First-principles data

We ran rev-vdW-DF2 on Mo(CH3NCH2)(N(CH3)2) adsorbed on Si-terminated Mo3Si(110) precovered with 14.8 Si per nm² (cell cross-section 1.35 nm^2) (remark: the surface itself rearranges; the layer has a lower arrangement that the search missed) and found that its nearest surface Si distance from adsorbate Mo is 2.40 Å, its minimum Mo(ads)-Mo(surf) bond distance is 3.29 Å, its nearest surface Si distance from adsorbate C is 1.93 Å, its nearest surface Si distance from adsorbate N is 1.84 Å, its longest Mo–N bond in the adsorbed species is 2.54 Å and its longest C–N bond in the adsorbed species is 1.49 Å.